We ran DFT (PBEsol) on a (001)-oriented surface of Pt2Ni5 (space group C2/m, no. 12) (thickness t = 11.3 Å) and found that its work function Φ is 4.59 eV.
We ran r2SCAN meta-GGA on the (11-20) surface of BaAg2 (space group P6/mmm) (14.4 Å film) and found that its density of states within about 0.2 eV of the Fermi energy is 0.341 states/eV per atom.
When Se substituting for P (5-fold site) in Rb3KZnP2 (space group R3m) (12.5% Se) is calculated with PBEsol+D3(BJ), the calculated largest E_g near the Fermi energy is 0.498 eV and the calculated energy of the lowest unoccupied state relative to the highest occupied state is 0.000 eV.
We ran MS0 on a (101)-oriented surface of Ta4Rh5In (space group P4/mmm, no. 123) (thickness t = 8.5 Å) and found that its calculated energy gap is 0.00 eV.